Computed values

substoichiometric polar Pca2_1 ZrO₂ with uncompensated oxygen vacancies occupying 3.12% of the O sublattice, Zr₃₂O₆₂ supercell, -2% biaxial strain in the (001) film plane by r2SCAN+rVV10 => average transverse effective charge Z*T of Zr 5.30 e, average transverse effective charge Z*T of O -2.73 e
V_O+NH near the interface of amorphous Al₂O₃ on amorphous InGaZnO₄, a-InGaZnO₄ side of interface 1, d = 2.4 Å by HISS (remark: one site in one model; a nearby site is lower; a lower state of another sort isn't counted; a lower structure may be missing; not checked against measurements) => ΔE of passivation exchanging atoms with molecular N₂ and H₂ (negative means exothermic), EF = midgap of amorphous InGaZnO₄ 1.09 eV, NH₃ passivation energy with H₂ as by-product, negative when exothermic, Fermi level mid-gap in amorphous InGaZnO₄ 2.32 eV
Nb₂O₅ with an amorphous structure, reaction Nb-O + H2O → Nb-OH + H-O of one molecule with one Nb-O bond, arithmetic mean across 3 typical bonds by rev-vdW-DF2 on r2SCAN+rVV10 geometries (remark: the same calculation in r2SCAN+rVV10 missed its lab check on reaction energies; a learned potential made the glass; the search is unsure in glasses with a metal; at some sites the attacked bond doesn't fully break) => net reaction energy E_rxn (reference: molecule in vacuum and empty glass matrix, negative values favorable) -0.12 eV
cubic Al (space group Fm3̄m), freestanding 0.69 nm thick membrane with (111) surface orientation, made, 3 layers of atoms, upper face decorated with ordered oxygen adatoms (7.3 nm⁻²), J ∥ [12̄1], T = 300 K by r2SCAN (remark: not checked against measurements) => ballistic Landauer conductance per width 6.29 G₀/nm, G_ballistic/A 0.706 ×10¹⁵ S/m², conductance per unit cross section relative to bulk in the ballistic limit 0.496, relative conductivity σ/σ_bulk (constant-τ approximation, same τ for both) 0.269, ballistic conductance normalised by that of the bare film for the same transport direction 0.575
a-In-Ga-O (cation ratio In:Ga = 1:1), O atom (neighbours Ga at 1.89 Å (which has 4 O), Ga at 1.91 Å (3 O), Ga at 2.02 Å (5 O); 3.48 Å from the defect) at an O vacancy (charge +1; the missing O was bonded to 3 Ga; nearest metals Ga at 2.0 Å, Ga at 2.0 Å, Ga at 2.4 Å, In at 3.4 Å and Ga at 3.7 Å) by LAK on r2SCAN geometries (remark: a learned potential made the glass; it may ionize in a larger cell; this form is never the stable one in HSE06) => spin-up minus spin-down s-electron count in the atomic PAW sphere 0.006 electrons, atomic p spin population (PAW sphere) 0.042 electrons
AB-type thermal ALD process (A = Rh(CH₂CHCH₂)(CO)₂, B = SiH₂I₂) for RhSi on Si-terminated RhSi(011) in the MnP structure (lattice constants b < a < c), doses: 10 Pa for 2 s then 100 Pa for 10 s, with 5 s purges by a mean-field microkinetic model on rev-vdW-DF2 (worse than guessing on published processes) (remark: this model missed its lab check; growth from the precursor alone may be false; the model has no sink for the precursor's carbon, so any that stays limits growth; by-products leave only because the model's crowding weakens their binding; unlimited, CVD-like growth from an endless supply of gas, with solid C favoured) => net number of Rh atoms deposited per unit area per cycle at 400 °C 42 atoms/nm², net number of Si atoms deposited per unit area per cycle at 400 °C 55 atoms/nm²
diamond cubic Si (space group Fd-3m), B on Si's site next to In on Si's site, net spin 0 μB at charge 0 and 1 μB at charge -1 by DD-r2SCAN (remark: the spin is unsure; such barriers missed their lab check, and real ones can be far lower) => electron capture barrier from Marcus theory (initial charge state 0) 1.87 eV, Marcus barrier height for hole trapping at the defect with charge -1 0.03 eV
As dangling bond (backed by one As, one Ga and one In) with added H near the interface of Al2O3 on As-terminated In0.5Ga0.5As(001), 0.9 Å into the In₀.₅Ga₀.₅As from its upper (001) interface with Al₂O₃, arsenic-terminated (interface 1) by HISS (remark: one site in one model; shallow levels aren't counted; a lower structure may be missing; includes a wider rearrangement of the stack; the defect moves or rebonds away from this site) => stable charge state q at EF = EV (In₀.₅Ga₀.₅As) 0.00 e, equilibrium charge state with EF at the conduction band edge of In₀.₅Ga₀.₅As -2 e
C₂H₆ on Ir(211) by rev-vdW-DF2 => shortest adsorbate-to-substrate H–Ir bond distance 1.98 Å, largest C-H bond length inside the adsorbate 1.15 Å, length of the C–C bond in the adsorbed state 1.52 Å
glassy InGaZnO₄, O atom (neighbours Ga at 1.89 Å (which has 4 O), Zn at 1.98 Å (4 O), Zn at 2.15 Å (5 O); H at 2.23 Å; 2.23 Å from the defect) with the most spin in its sphere at interstitial H (charge 0; as H on metal; nearest metals Zn at 1.7 Å, Ga at 2.2 Å, Zn at 2.8 Å, Ga at 2.8 Å and Ga at 3.0 Å) by LAK on r2SCAN geometries (remark: a learned potential made the glass; this form is never the stable one in HSE06) => spin-up minus spin-down s-electron count in the atomic PAW sphere 0.008 electrons, atomic p spin population (PAW sphere) 0.245 electrons
Ru_i in a-C:H with 36 at.% H, average of the lowest-energy sites of the cells by PBEsol on r2SCAN geometries (remark: not checked against measurements; the glass is a bond-switching model; inside a band) => (2+/+) level relative to the valence band maximum -0.91 eV
step acac + O → CH₃C(O)CHC(CH₂)O + OH with all species adsorbed on cobalt (0001), acac: acetylacetonate by harmonic transition-state theory on optB88-vdW//rev-vdW-DF2 (remark: the same calculation in rev-vdW-DF2 missed its lab check on barriers; the barrier may be too low, as DFT didn't follow the whole path) => log10 of the forward reaction rate per site in s⁻¹ at unit coverages and 200 °C 2.8, log10 of the forward reaction rate per site in s⁻¹ at unit coverages and 300 °C 4.6, log10 of the forward reaction rate per site in s⁻¹ at unit coverages and 400 °C 5.9, log10 of the site-normalized backward rate constant in s⁻¹ at unit coverages, 300 °C 6.6
gas-phase addition pathway from MoO₂F₂ + SiH₄ to MoO(SiH₃)(OH)F₂ by ωB97X-D3(BJ) => Hirshfeld atomic charge q(Mo) in the product 0.90 e
clean (101̄0)-oriented slab of wurtzite ZnO, reaction Zn* + 2 CF3COOH(g) → Zn vacancy holding 2 H + Zn(CF3COO)2(g) at a top Zn atom (originally bonded to 3 O), cell area 1.34 nm² by r2SCAN+rVV10 (remark: this method missed its lab check on which materials etch) => ΔE_rxn per atom removed (overall reaction) -0.28 eV
gas-phase dissociative electron attachment e⁻ + Hf(OMe)3(SMe) → Hf(OMe)3 + SMe⁻ by B2GP-PLYP-D3(BJ)//ωB97X-D3(BJ) (remark: not checked against measurements) => thermodynamic threshold (T = 0 K) 2.21 eV
the gas-phase ion-pair formation e⁻ + InH(NH2) → In(NH2)⁺ + H⁻ + e⁻ by PBE0-D3(BJ)//ωB97X-D3(BJ) (remark: not checked against measurements) => thermodynamic threshold (T = 0 K) 8.29 eV